[r²SCAN] Ba2CuAgCd2S5 in Cm, +2.25% biaxial strain in the (001) plane, other dimensions held: energy relative to the unstrained cell = 8.940 meV/atom, mean in-plane stress, positive in tension = 2.546 GPa
[r²SCAN+rVV10] Sn3S2Se4 in P-3m1, +4.5% (0001) biaxial strain: energy relative to the unstrained cell = 38.86 meV/atom, mean in-plane stress, positive in tension = 5.111 GPa
[SevenNet-0 (machine-learned potential)] Al2GaLa2Ge in P-6m2, -0.5% (0001) biaxial strain: energy relative to the unstrained cell = 0.435 meV/atom, mean in-plane stress, positive in tension = -0.569 GPa
[GGA-PBEsol] silver diphosphide (AgP2) in P21/c, +2% (100) biaxial strain: energy relative to the unstrained cell = 6.111 meV/atom, mean in-plane stress, positive in tension = 2.640 GPa
[EAM (force field)] L12 Pt3Ti in Pm-3m, ε_[111] = +1%, uniaxial: energy relative to the unstrained cell = 0.790 meV/atom, uniaxial stress, positive in tension = 1.596 GPa
[MACE-MPA-0 (machine-learned potential)] AcCsTeSe in R3m, ε_[11-20] = -0.5%, uniaxial: energy relative to the unstrained cell = 0.141 meV/atom, uniaxial stress, positive in tension = -0.207 GPa
[r²SCAN+D3(BJ)-ATM] Cs2MgI2Cl2 in I4/mmm, -1.5% uniaxial strain along [100]: energy relative to the unstrained cell = 0.571 meV/atom, uniaxial stress, positive in tension = -0.337 GPa
[AM05] c-Zr3N4 in I-43d, +0.5% biaxial strain in the (110) plane: energy relative to the unstrained cell = 0.747 meV/atom, mean in-plane stress, positive in tension = 2.348 GPa
[GGA-PBEsol] CdCa3O4 in Pmmm, -1.5% (001) biaxial strain: energy relative to the unstrained cell = 4.655 meV/atom, mean in-plane stress, positive in tension = -3.783 GPa
[PET-OMat-S+D3(BJ) (machine-learned potential)] 1T-tin(IV) selenide, ε_[11-20] = +1.5%, uniaxial: energy relative to the unstrained cell = 1.042 meV/atom, uniaxial stress, positive in tension = 0.755 GPa
[LDA] zirconium trisulphide (ZrS3) in P21/m, ε_[010] = +1.5%, uniaxial: energy relative to the unstrained cell = 1.818 meV/atom, uniaxial stress, positive in tension = 2.143 GPa
[r²SCAN+rVV10] MoScN3 in Ama2, +1.5% (100) biaxial strain: energy relative to the unstrained cell = 3.492 meV/atom, mean in-plane stress, positive in tension = 2.726 GPa
[MACE-MPA-0 (machine-learned potential)] PbZnF6 in R-3, ε_[1-100] = +3%, uniaxial: energy relative to the unstrained cell = 2.113 meV/atom, uniaxial stress, positive in tension = 1.455 GPa
[SevenNet-l3i5 (machine-learned potential)] Ag2Au3 in C2/m, +1.2% (001) biaxial strain: energy relative to the unstrained cell = 1.219 meV/atom, mean in-plane stress, positive in tension = 0.891 GPa
[HSE03] copper selenophosphate (Cu3PSe4) in P-43m, +1% (001) biaxial strain: energy relative to the unstrained cell = 0.914 meV/atom, mean in-plane stress, positive in tension = 0.696 GPa
[PET-OMat-S (machine-learned potential)] CoPdGe4 in R-3m, -1% biaxial strain in the (0001) plane: energy relative to the unstrained cell = 1.693 meV/atom, mean in-plane stress, positive in tension = -1.639 GPa
[r²SCAN+rVV10] Ge6SSeTe4 in P3m1, -2% (0001) biaxial strain: energy relative to the unstrained cell = 6.448 meV/atom, mean in-plane stress, positive in tension = -2.047 GPa
[PET-OMat-S (machine-learned potential)] ordered Ba0.75Ca0.25Se in P4/mmm, ε_[110] = -3%, uniaxial: energy relative to the unstrained cell = 8.886 meV/atom, uniaxial stress, positive in tension = -2.878 GPa
[r²SCAN+D4+SOC] alpha-mercuric sulfide, +1.6% (11-20) biaxial strain: energy relative to the unstrained cell = 1.726 meV/atom, mean in-plane stress, positive in tension = 0.690 GPa
[r²SCAN+D3(BJ)] NbBiBa2O6 in C2/m, ε_[001] = +1.6%, uniaxial: energy relative to the unstrained cell = 2.103 meV/atom, uniaxial stress, positive in tension = 2.718 GPa
[HISS] ordered InP0.2Sb0.8 in R3m, -3% (0001) biaxial strain: energy relative to the unstrained cell = 21.20 meV/atom, mean in-plane stress, positive in tension = -3.638 GPa
[GGA-PBEsol] scheelite zirconium orthogermanate, -1.6% (100) biaxial strain: energy relative to the unstrained cell = 6.410 meV/atom, mean in-plane stress, positive in tension = -6.298 GPa
[r²SCAN+rVV10] In3NaP2Te2 in P-4m2, -1% (001) biaxial strain: energy relative to the unstrained cell = 1.225 meV/atom, mean in-plane stress, positive in tension = -0.643 GPa
[PET-OMat-S (machine-learned potential)] scheelite scandium orthovanadate, +1.5% (001) biaxial strain: energy relative to the unstrained cell = 4.384 meV/atom, mean in-plane stress, positive in tension = 4.194 GPa
[r²SCAN] SnHfCd2O6 in R3, +3% (0001) biaxial strain: energy relative to the unstrained cell = 23.36 meV/atom, mean in-plane stress, positive in tension = 9.767 GPa
[PET-OMAD-S (machine-learned potential)] In2Pt2CdMg in P-4m2, +2% (001) biaxial strain: energy relative to the unstrained cell = 4.855 meV/atom, mean in-plane stress, positive in tension = 1.832 GPa
[LDA] Ti2ZrHfS8 in P3m1, ε_[11-20] = -3%, uniaxial: energy relative to the unstrained cell = 8.012 meV/atom, uniaxial stress, positive in tension = -4.469 GPa
[PET-OMAD-S (machine-learned potential)] 8H-SiC in P63mc, -3% uniaxial strain along [1-100]: energy relative to the unstrained cell = 12.87 meV/atom, uniaxial stress, positive in tension = -13.28 GPa
[GGA-PBEsol] Ga2InN3 in Imm2, +1% (100) biaxial strain: energy relative to the unstrained cell = 2.370 meV/atom, mean in-plane stress, positive in tension = 3.461 GPa
[r²SCAN] In4Al2PSb5 in P3m1, -3% biaxial strain in the (0001) plane: energy relative to the unstrained cell = 19.70 meV/atom, mean in-plane stress, positive in tension = -3.473 GPa
[PBEsol+U] ordered Cd0.25Zn0.75Se in P-4m2, (110) plane strained biaxially by +1.5%, remaining dimensions unchanged: energy relative to the unstrained cell = 4.203 meV/atom, mean in-plane stress, positive in tension = 1.881 GPa
[GGA-PBEsol] Lu4Ba3O9 in R3, +1.5% shear deformation between [1-100] and [0001]: energy relative to the unstrained cell = 0.475 meV/atom, shear stress = 0.632 GPa